Computed values

compound, space group, case, method, remark, result
Sn3Eu, Pm-3m, "(110) surface plane, top layer a half-occupied layer of Sn, then EuSn", r2SCAN meta-GGA, -, out-of-plane displacement of outer tin atoms (positive away from the slab centre) -0.22 Å
ZnLa2BaO5, I4/mcm, "(112) surface plane, top layer a half-occupied layer of Zn2O2, then O", r2SCAN meta-GGA, -, out-of-plane displacement of outer oxygen atoms (positive away from the slab centre) -0.36 Å; out-of-plane displacement of outer zinc atoms (positive away from the slab centre) -0.31 Å
Ge3SeS2, P21/m, "(100) surface plane, top layer Ge, then Se and GeS", r²SCAN+rVV10, -, half the trace of the surface stress tensor (tensile positive) 0.5 N/m
Ca4Si2O7F2, P21/c, "Ca monovacancy (V_Ca), Wyckoff 4e, fractional coordinates (0.33, 0.14, 0.92), defect formation energy minimized over allowed chemical potentials", r²SCAN with HSE06 band edges, further charges may be stable, defect formation energy at mid-gap 0.50 eV
InMg2AgTe4, I-42m, Te monovacancy (V_Te), r²SCAN+rVV10 with HSE06 band edges, -, "ZPL (h⁺ capture at q = +1) 1.12 eV; relaxation energy E_rel (hole capture, initial charge +1) 0.39 eV; average phonon energy ⟨ħω⟩ for hole trapping at a defect of charge +1 13 meV; lower limit on the Huang–Rhys factor for hole capture by a center of charge +1 31.5; classical barrier for nonradiative hole capture in charge state +1 0.33 eV; PL band maximum ħω_max for radiative capture of a VBM hole in charge state +1 0.73 eV"
BaAgInGe2, I-4m2, "(101) surface, ending in Ba over In", r2SCAN meta-GGA, -, electron work function 2.0 eV
monoclinic ZrO2, P21/c, Si on Zr's site next to interstitial O, r2SCAN meta-GGA, the host may rearrange around Si_Zr–O_i(+2), transition level ε(+1/+2) measured from the VBM -0.01 eV
lanthanum rhodium oxide, Pnma, "Cl at the O position (Cl_O), 8d site (0.2, 0.55, 0.7)", r²SCAN with HSE06 band edges, further charges may be stable, transition level ε(0/+1) measured from the VBM 1.64 eV; transition level ε(0/+1) measured down from the CBM 0.49 eV
MoY6O12, R-3, "neutral O monovacancy (V_O), Wyckoff site 18f, x = 0.04, y = 0.18, z = 0.89, O-rich chemical potential", r2SCAN meta-GGA, -, formation energy without structural relaxation 5.84 eV; ΔM_net 0.0 Bohr magnetons
C7H10Al3FNO12P3, P-1, "P monovacancy (V_P), 2i site at (0.35, 0.83, 0.86)", r²SCAN+rVV10 with HSE06 band edges, -, no. of unpaired electrons for defect charge +2 1; no. of unpaired electrons for defect charge 0 1; no. of unpaired electrons for defect charge -1 0.00
gallium mononitride, -, Be-In pair (Be_i–In_Ga), HSE06 hybrid DFT, -, total magnetization for charge state q = +2 0 Bohr magnetons
Ba4TeSe2S, Imma, "(110) surface plane, top layer Ba4TeSe2S, then Ba4TeSe2S, from the bulk band edges", HSE06 hybrid DFT, -, electron affinity (EA) 2.2 eV
TaVO5, P4/n, "(101) surface, ending in O over half a plane of O and O, from the bulk band edges", HSE06 hybrid DFT, -, E_vac − E_VBM 9.6 eV
FeAlF6, R-3, "(10-14) surface, ending in F over F and FeAlF2", r²SCAN+U, -, surface formation energy 1.0 J m-2
Fe2BaP2, I4/mmm, "(101) surface plane, top layer P, then Fe", r2SCAN meta-GGA, -, local magnetic moment of the topmost Fe atoms 2.56 Bohr magnetons
ZnMg3O4, Cmmm, "F at the O position (F_O), Wyckoff position 4h (0.25, 0, 0.5), at the chemical potential limit most favourable to the defect", r²SCAN with HSE06 band edges, further charges may be stable, defect formation energy at mid-gap 0.19 eV
fluorite-type Sn2Pt, Fm-3m, "(100) surface plane, top layer a half-occupied layer of Pt, then 2 Sn", r2SCAN meta-GGA, -, surface formation energy 0.8 J m-2
CuAl0.75Ga0.25S2, I-42d, random mixed crystal, HSE06 hybrid DFT, -, theoretical band gap 2.8 eV
V2CaO4, C2221, "(110) surface plane, top layer O, then 2 V", r²SCAN+U, -, out-of-plane displacement of outer oxygen atoms (positive away from the slab centre) 0.23 Å
MgSi0.25Ge0.75P2, I-42d, random mixed crystal, r2SCAN meta-GGA, -, mean separation between nearest-neighbor silicon and phosphorus atoms 2.26 Å; mean separation between nearest-neighbor germanium and phosphorus atoms 2.33 Å
BaY2PtO5, P4/mbm, "(101) surface, ending in Y over O, from the bulk band edges", HSE06 hybrid DFT, -, electron affinity (EA) 0.9 eV
C13H11ClCuN3, Cmc21, S on Cl's site, HSE06 hybrid DFT, further charges may be stable, transition level ε(-1/0) measured from the VBM 1.68 eV; transition level ε(-1/0) measured down from the CBM 0.79 eV
N-wollastonite (YSiO2N), C2/c, "Eu at the Y position (Eu_Y), crystallographic site 4a located at 0, 0, 0", r²SCAN with HSE06 band edges, "By its imaginary polar vibration the perfect crystal would distort at 0 K, and these numbers are for the undistorted form", transition level ε(0/+1) measured from the VBM 0.76 eV; transition level ε(0/+1) measured down from the CBM 5.01 eV; transition level ε(-1/0) measured from the VBM 3.36 eV; transition level ε(-1/0) measured down from the CBM 2.41 eV
Bi2AlSe2BrCl4, P-1, "(001) surface, ending in half a plane of Cl over Al, 2 Cl, half a plane of Cl and Se, from the bulk band edges", HSE06 hybrid DFT, -, electron affinity (EA) 6.2 eV
xifengite (Fe5Si3), -, "(0001) surface plane, top layer a half-occupied layer of Fe, then Fe3Si3", r2SCAN meta-GGA, -, half the trace of the surface stress tensor (tensile positive) 1.1 N/m
NiZr2As2, P63/mmc, "(0001) surface plane, top layer a half-occupied layer of As, then Zr", r2SCAN meta-GGA, -, surface formation energy 1.9 J m-2
ReBr3, R-3m, -, r²SCAN+rVV10, -, V/N 30 Å^3/atom
Co2CaSi2, I4/mmm, "(101) surface plane, top layer a half-occupied layer of Ca, then Co", r2SCAN meta-GGA, -, half the trace of the surface stress tensor (tensile positive) 1.0 N/m
La3SrTe4, Cmmm, "(110) surface plane, top layer a half-occupied layer of SrLa, then 2 Te", r²SCAN+rVV10, -, out-of-plane displacement of outer strontium atoms (positive away from the slab centre) -0.14 Å; out-of-plane displacement of outer lanthanum atoms (positive away from the slab centre) -0.57 Å
Al2Ge2O7, C2/c, "Ga at the Ge position (Ga_Ge), in the growth regime where the defect forms most readily", r²SCAN with HSE06 band edges, -, charge-state +1 formation energy (E_F at the VB maximum) 1.59 eV; charge-state 0 formation energy (E_F at the VB maximum) 2.09 eV; charge-state -1 formation energy (E_F at the VB maximum) 3.75 eV
InScS2, R-3m, S self-interstitial (S_i), HSE06 hybrid DFT, further charges may be stable, transition level ε(-2/0) measured from the VBM 0.51 eV; transition level ε(-2/0) measured down from the CBM 0.33 eV
antiperovskite InTi3N, -, "(100) surface plane, top layer Ti2N, then TiIn and, on the other side, top layer TiIn, then Ti2N", r2SCAN meta-GGA, -, mean surface excess energy per unit area 1.77 J m-2; directionally averaged mean tensile surface stress f 3.5 N/m